DFT results

Q: What does HSE06 give for N on the Se site in CsSe3Te [P2_1/c] (site 4e at 0.12 0.6 0.47) (remark: further charges may be stable)?
A: The transition level ε(0/-) measured from the VBM is 0.30 eV and the transition level ε(0/-) measured down from the CBM is 1.00 eV.

Q: What does HSE06 give for O on N's site in ZnBeGe2N4 [I-4]?
A: The transition level ε(+/-) measured from the VBM is 3.25 eV and the transition level ε(+/-) measured down from the CBM is 0.57 eV.